Simulation summary

[Boltzmann equation in r2SCAN] In₂Ga₃O₆N [#156]: share of the lattice thermal conductivity that is tunnelling between modes at 300 K by the Boltzmann equation in r2SCAN = 2.37 %, ratio of the best direction's lattice thermal conductivity to the worst's at 300 K by the Boltzmann equation in r2SCAN = 1.66, lattice thermal conductivity in its worst direction at 300 K by the Boltzmann equation in r2SCAN = 13.31 W/(m K), mean width of the phonons, as a share of their frequency, at 300 K by the Boltzmann equation in r2SCAN = 1.37 %, mean lattice thermal conductivity in r2SCAN at 300 K = 19.1 W/(m K)
[DFT (r2SCAN)] CaRhH₃ [#221], spin-orbit: if heavy: resistivity at 300 K of a square wire 8 nm wide in r2SCAN, with any correction for spin-orbit coupling = 4.6 μΩ cm
[r2SCAN+rVV10] ZnAlNOF6 [Pnma]: formation energy = -2.5 eV/atom
[r2SCAN, without spin-orbit coupling, over all directions] BiTa₃O₁₀ [#25]: mean electron effective mass = 0.79 m_e
[G0W0 with spin-orbit coupling] wurtzite zinc sulfide [#186]: theoretical band gap = 3.8 eV; vs measured: band gap = 3.91 eV (2H, 2 K, gap at Gamma)
[r2SCAN+U] CrTaO4 [P2/m]: formation energy = -2.8 eV/atom
[DFT (r2SCAN)] Zn2GeSiAs4 [I-4]: bulk modulus = 73 GPa
[r2SCAN, of the electrons alone, at long wavelengths] lithium disilicate (Li₂Si₂O₅) [#14]: birefringence = 0.022, refractive index = 1.578; vs measured: Li2Si2O5 (amorphous): refractive index = 1.532 (at 589 nm, glass)